Computed values

phonons alone in r2SCAN, at 300 K predicts that GaZn2Zr (P4/mmm, no. 123) has a mean free path of electrons at 300 K of 13.2 nm and a phonon-limited resistivity at 300 K of 13.10 μΩ cm.
phonons alone in PBEsol, at 300 K predicts that YMgIn (P-62m) has a mean free path of electrons at 300 K of 21.46 nm.
phonons alone in PBEsol, at 300 K gives Y6BeSe5 (C2/m) a mean free path of electrons at 300 K of 7.3 nm.
phonons alone in PBEsol, at 300 K predicts that Y4N3 (R-3m, no. 166) has a mean free path of electrons at 300 K of 13.5 nm.